[r2SCAN meta-GGA] SrLaFeRuO6 in P21: ρ = 6.56 g/cc, energy relative to the most stable decomposition products = 9 meV atom⁻¹, atomization energy per atom = 5.79 eV/atom
[r2SCAN meta-GGA] BiCrO3 in R3c: ρ = 8.62 g/cc, energy relative to the most stable decomposition products = 21 meV atom⁻¹, atomization energy per atom = 4.70 eV/atom; vs expt.: BiCrO3 (perovskite, C2/c): density = 8.715 g/cm³ (from unit-cell volume)
[r2SCAN meta-GGA] WCuSi in Cmcm: ρ = 12.15 g/cc, energy relative to the most stable decomposition products = 111 meV atom⁻¹, atomization energy per atom = 5.56 eV/atom, electronic density of states at the Fermi level N(EF) = 0.34 per eV per atom
[r²SCAN+rVV10] In2Hf2(Se2)(P2Se6)Se4 in P-1: ρ = 5.65 g/cc, energy relative to the most stable decomposition products = 68 meV atom⁻¹, atomization energy per atom = 3.93 eV/atom
[r2SCAN meta-GGA] Cu2MoO6 in C2/m: ρ = 4.62 g/cc, energy relative to the most stable decomposition products = 37 meV atom⁻¹, atomization energy per atom = 4.62 eV/atom
[r2SCAN meta-GGA] Mn5TeCl9 in P21212: ρ = 3.49 g/cc, energy relative to the most stable decomposition products = 42 meV atom⁻¹, atomization energy per atom = 3.46 eV/atom
[r²SCAN+U] BaPbCr2O5 in P4/nmm: ρ = 7.04 g/cc
[r²SCAN+U+rVV10] CuMnO2 in C2/m: ρ = 5.46 g/cc; vs expt.: density = 5.3 g/cm³ (crednerite)
[r²SCAN+U] Li2NiFe2O5 in C2/m: ρ = 4.82 g/cc, energy relative to the most stable decomposition products = 17 meV atom⁻¹
[r2SCAN meta-GGA] Mn4Ni2PdCu9 in P4/mmm: ρ = 8.59 g/cc, energy relative to the most stable decomposition products = 48 meV atom⁻¹, atomization energy per atom = 3.94 eV/atom, electronic density of states at the Fermi level N(EF) = 0.42 per eV per atom
[r²SCAN+rVV10] SnWO3 in P-1: ρ = 7.59 g/cc, energy relative to the most stable decomposition products = 108 meV atom⁻¹, atomization energy per atom = 5.88 eV/atom
[r2SCAN meta-GGA] InGe3N3 in P63/m: ρ = 5.08 g/cc, energy relative to the most stable decomposition products = 216 meV atom⁻¹, atomization energy per atom = 3.96 eV/atom, electronic density of states at the Fermi level N(EF) = 0.40 per eV per atom